Formula & Symmetry & System & Method & Remark & Formation energy E$_{f}$ [eV] \\
\hline
Cd$_{5}$Se$_{4}$Te & I-4, tetragonal & neutral Cd monovacancy (next to 4 Se), 30-atom cell, from the pure elements & DFT-r2SCAN & - & 3.79 \\
AsMnS$_{4}$ & - & neutral antisite S on the As sublattice in a sheet, 36-atom cell, from the pure elements & MACE-MPA-0 (machine-learned potential) & - & 1.42 \\
barium calcium iron oxide (Ba$_{3}$CaFe$_{2}$O$_{9}$) & P-3m1, trigonal & neutral antisite Ca on the Fe sublattice, 30-atom cell, from the pure elements & DFT-PBEsol & - & 2.07 \\
magnesium cadmium mercury telluride (MgCd$_{3}$Hg$_{4}$Te$_{8}$) & Pmm2, orthorhombic & neutral F at an interstitial site, 32-atom cell, from the pure elements & SevenNet-0+D3(BJ) (machine-learned potential) & - & -2.34 \\
Ba$_{2}$Mg$_{2}$OSb$_{2}$ & P6$_{3}$/mmc, hexagonal & neutral Ba monovacancy (3-fold site), 42-atom cell, from the pure elements & DFT-r2SCAN & - & 4.81 \\
Ni3Al8 & C2/m & neutral Ni vacancy (next to 11 Al and 1 Ni), 33-atom cell, Al-rich & DFT-PBEsol & - & 0.72 \\
TiMo$_{3}$ intermetallic & Cmmm, orthorhombic & neutral Mo monovacancy (next to 6 Mo and 2 Ti), 36-atom cell, Mo-rich & DFT-HSE06 & doubtful: it includes the strain energy of another functional's geometry & 4.03 \\
double perovskite CeIrO$_{6}$Sr$_{2}$ & - & neutral Ce monovacancy, 40-atom cell, from the pure elements & DFT-HSE06 & doubtful: it includes the strain energy of another functional's geometry & 9.05 \\
Ti$_{5}$In$_{2}$ intermetallic & C2/m, monoclinic & neutral H at an interstitial site, 28-atom cell, Ti-rich & vdW-DF3-opt2 & doubtful: it includes the strain energy of another functional's geometry & -0.87 \\
yttrium platinum copper germanide (Y$_{2}$Pt$_{3}$CuGe$_{4}$) & P-4m2, tetragonal & neutral Ge monovacancy (site 1 of 3), 30-atom cell, from the pure elements & DFT-HSE06 & doubtful: it includes the strain energy of another functional's geometry & 1.04 \\
strontium platinum zinc antimonide (SrPt$_{4}$ZnSb) & P-1, triclinic & neutral Pt monovacancy (site 3 of 4), 42-atom cell, from the pure elements & DFT-r2SCAN & - & 2.06 \\
Ti2CoNi2Si10 & R-3m & neutral Si vacancy (next to 1 Co, 3 Ni and 6 Si), 45-atom cell, from the pure elements & GAM & doubtful: it includes the strain energy of another functional's geometry & 2.22 \\
ruthenium silicide (Ru$_{5}$Si$_{3}$) & P6$_{3}$/mcm, hexagonal & neutral antisite Ru on the Si sublattice, 32-atom cell, Si-rich & DFT-PBEsol & - & 4.17 \\
calcium titanium platinum silicide (Ca$_{2}$TiPt$_{3}$Si$_{4}$) & P-4m2, tetragonal & neutral Pt monovacancy (4-fold site), 30-atom cell, from the pure elements & DFT-r2SCAN & - & 3.73 \\
nickel tin antimonide (Ni$_{3}$Sn$_{2}$Sb$_{2}$) & P1, triclinic & neutral antisite Sb on the Sn sublattice (6-fold site), 35-atom cell, from the pure elements & DFT-PBEsol & - & 0.25 \\
PtS$_{3}$SeSn & Cm, monoclinic & neutral antisite S on the Se sublattice, 36-atom cell, from the pure elements & HSE06+D3(BJ) & doubtful: it includes the strain energy of another functional's geometry & -0.20 \\
V3WAl2C2 & P3m1 & neutral V-on-Al antisite (next to 6 Al, 3 V and 3 W), 32-atom cell, from the pure elements & DFT-HSE06 & doubtful: it includes the strain energy of another functional's geometry & 0.55 \\
vanadium zinc nitride (V$_{3}$Zn$_{2}$N) & P4$_{1}$32, cubic & neutral O at an interstitial site, 24-atom cell, from the pure elements & BEEF-vdW & - & -0.29 \\
LuPtSn intermetallic & P31m, trigonal & neutral antisite Pt on the Sn sublattice, 27-atom cell, from the pure elements & optB88-vdW & doubtful: it includes the strain energy of another functional's geometry & -0.46 \\
In2Ga6N7As & P3m1 & neutral In vacancy (site 1 of 2), 48-atom cell, from the pure elements & PET-OMat-S+D3(BJ) (machine-learned potential) & - & 5.27 \\
tantalum niobium carbide (TaNbC$_{2}$) & P-1, triclinic & neutral C monovacancy (site 1 of 5), 32-atom cell, from the pure elements & r²SCAN+D3(BJ)-ATM+SOC & doubtful: it includes the strain energy of another functional's geometry & 0.65 \\
AsIn$_{4}$Sb$_{3}$ & I-42m, tetragonal & neutral antisite Sb on the As sublattice, 32-atom cell, from the pure elements & PET-OMat-S+D3(BJ) (machine-learned potential) & - & 0.28 \\
hafnium manganese arsenide (Hf$_{6}$MnAs$_{2}$) & P31m, trigonal & neutral antisite Mn on the Hf sublattice (14-fold site), 27-atom cell, from the pure elements & MACE-MPA-0 (machine-learned potential) & - & 0.69 \\
gallium aluminum arsenide (Ga$_{3}$AlAs$_{4}$) & R3m, rhombohedral & neutral As monovacancy (site 7 of 8), 48-atom cell, from the pure elements & DFT-r2SCAN & - & 3.78 \\